DFT results

We ran r²SCAN+rVV10 on the reaction O-H* + Hf(MeCp)2Me2 → O-Hf(MeCp)2Me* + CH4 (Hf(MeCp)2Me2 = dimethylbis(methylcyclopentadienyl)hafnium) at a full inhibitor layer of bis(dimethylamino)dimethylsilane (bound by SiMe2(NMe2)2 + H* → SiC4H12N* + C2H7N; 2.1 per nm²), less one molecule per cell, on amorphous SiO₂ surface with an OH density of 4.1 nm⁻² (1.45 nm² cell) (remark: one patch of a glass that a learned potential made; the reference layer relaxed to a lower form; the slab has a lower form) and found that its interatomic distance between the reacting hydrogen and carbon atoms at the transition state is 1.50 angstrom, its interatomic distance between the reacting hafnium and oxygen atoms at the transition state is 2.58 angstrom, its interatomic distance between the reacting oxygen and hydrogen atoms at the transition state is 1.10 angstrom and its interatomic distance between the reacting hafnium and carbon atoms at the transition state is 2.45 angstrom.